Computed values

formula & space group & case & method & result \\
\hline
Rb2Na4AsP & Pmm2 & - & HSE12s & theoretical VBM–CBM gap 0.66 eV \\
Sc2GaAl2N5 & Imm2 & neutral Ga vacancy, 50-atom cell, from the pure elements & r²SCAN+D3(BJ)-ATM & E$_{form}$ 7.39 eV \\